With DFT-PBEsol, we obtain for the (100) surface of CaPd4In2 (I4/mcm) (7.9 Å film) a surface energy γ of 1.3 J m-2.
With DFT (r2SCAN), we obtain for the (110) facet of Zr2CrZn (P4/mmm, no. 123) (4.6 Å film) (remark: doubtful: the reference from which the result counts may be unsound) a surface energy γ of 1.5 J m-2.
Calculations on the (010) facet of SrZn2Al5 (Immm, no. 71) (18.3 Å film) with r²SCAN+SOC (remark: doubtful: it includes the strain energy of another functional's geometry) yield a surface energy γ of 0.9 J m-2.
Calculations on the (110) surface of Y8Al (I4/mmm) (22.1 Å film) with rMS-RPBEl (remark: doubtful: it includes the strain energy of another functional's geometry) yield a surface energy γ of 1.0 J m-2.
With optB88-vdW, we obtain for the (110) facet of PtAuAgZn (P4mm, no. 99) (4.1 Å film) (remark: doubtful: it includes the strain energy of another functional's geometry) a surface energy γ of 1.5 J m-2.
With DFT (LDA), we obtain for the (001) facet of ScAu3 (Pmmn, no. 59) (10.0 Å film) (remark: doubtful: it includes the strain energy of another functional's geometry) a surface energy γ of 1.4 J m-2.
Calculations on the (010) facet of IrB (Pnma, no. 62) (3.8 Å film) with PET-MAD-S 1.6 (machine-learned potential) yield a surface energy γ of 2.5 J m-2.
Calculations on the (10-10) facet of FeIrGa (P-62m, no. 189) (4.1 Å film) with PBEsol+SOC yield a surface energy γ of 2.0 J m-2.
With rev-vdW-DF2, we obtain for the (0001) facet of Mg3Zr4 (P63/m, no. 176) (12.4 Å film) (remark: doubtful: it includes the strain energy of another functional's geometry) a surface energy γ of 1.4 J m-2.
Calculations on the (010) facet of TaO2 (P21/c, no. 14) (4.8 Å film) with hybrid DFT (HSE06) yield a surface energy γ of 1.3 J m-2.
Calculations on the (100) facet of LuAu4 (I4/m, no. 87) (9.9 Å film) with DFT-PBEsol yield a surface energy γ of 1.6 J m-2.
With hybrid DFT (HSE06), we obtain for the (101) surface of Hf4InSn (P4/mcc) (6.5 Å film) (remark: doubtful: it includes the strain energy of another functional's geometry) a surface energy γ of 1.6 J m-2.
Calculations on the (110) facet of NiAu4 (I4/m, no. 87) (13.4 Å film) with MACE-MPA-0 (machine-learned potential) yield a surface energy γ of 1.0 J m-2.
With DFT (r2SCAN), we obtain for the (100) facet of Ta3Mo5 (I4/mmm, no. 139) (6.7 Å film) a surface energy γ of 3.1 J m-2.
Calculations on the (100) facet of ordered HgSe0.2Te0.8 (I-4, no. 82) (15.3 Å film) with PET-OMAD-S (machine-learned potential) yield a surface energy γ of 0.3 J m-2.
Calculations on the (100) surface of YRh2Zn2 (P4/mbm) (18.0 Å film) with DFT (r2SCAN) yield a surface energy γ of 1.8 J m-2.